Simulation summary

compound & space group & system & method & calculated band gap [eV] & measured \\
\hline
Li2GeSe3 & Imm2 & (001) biaxial strain, ε = -1% & HSE06 hybrid DFT & 1.54 & - \\
Be3ZnS2Se2 & R3m & -4.5% biaxial strain in the (0001) plane & HSE06 hybrid DFT & 1.87 & - \\
Al4GaN3O3 & Pmm2 & - & vdW-DF-cx & 2.98 & - \\
AuAgIn3Sn & Pmm2 & pressure: 4.5 GPa & HISS & 0.00 & - \\
BaPdCuGa & R3m & - & AM05 & 0.00 & - \\
SrPtAs2O8 & C2/m & using the BaPtAs2O8 cell parameters & HSE06 hybrid DFT & 3.10 & - \\
rubidium hafnium chloride (Rb2HfCl6) & R-3 & - & HSE06 hybrid DFT & 5.55 & - \\
MgCd2Se3 & P63mc & - & OFR2 & 1.29 & - \\
CrB-type yttrium monosilicide & - & uniaxial strain ε = +1.6% along [100] & HSE06 hybrid DFT & 0.00 & unstrained YSi (Cmcm): band gap 0 eV (metallic, no gap) \\
LaGa2Ge2 & I4/mmm & - & r²SCAN+D3(BJ)-ATM & 0.00 & - \\
CaMgHf2O6 & Imm2 & - & r2SCAN meta-GGA & 4.42 & - \\
CuGaW2O6 & R3 & (0001) biaxial strain, ε = -0.8% & HISS & 0.00 & - \\
TaAu3Zn2 & P4/mmm & - & DFT-LDA & 0.00 & - \\
AgHg2AlSe2S2 & Cm & - & DFT (PBEsol) & 0.00 & - \\
15R-silicon carbide & - & (11-20) biaxial strain, ε = +0.8% & r2SCAN meta-GGA & 2.23 & unstrained SiC (15R, R3m): band gap 3.0 eV (indirect) \\
ReSn2S2Se4 & P3m1 & - & HSE06 hybrid DFT & 0.00 & - \\